Simulation summary

| Compound | Space group | Case | Theory | Remark | Result |
|---|---|---|---|---|---|
| Ge$_7$Si$_3$ | R3m, No. 160 | P on the Si site (site 2 of 3), substituted fraction x = 1/12 | PBE | - | unit-cell edge length a 4.022 angstrom; cell length c 49.01 angstrom; average distance from the dopant site to its 4 nearest neighbors 2.468 angstrom; ΔV$_{atom}$/V$_{atom}$ 0.370 % |
| In$_3$AsSb$_2$(10$\bar{1}$0) slab | P$\bar{3}$m1, No. 164 | 7.1-Å-thick slab | PBEsol | - | mean nearest-neighbor separation 2.812 angstrom; slab thickness between the outermost nuclei 7.027 angstrom; shortest interatomic distance 2.683 angstrom |
| Pb$_2$SeTe | R$\bar{3}$m, No. 166 | neutral Pb vacancy defect, 28-atom supercell, elemental reference states | vdW-DF-cx | doubtful | formation energy 2.2 eV |
| Si$_2$GeSn | P3m1, No. 156 | - | PBEsol | - | density of states N(E) averaged over approximately E$_F$ ± 0.4 eV 0.099 states/eV per atom |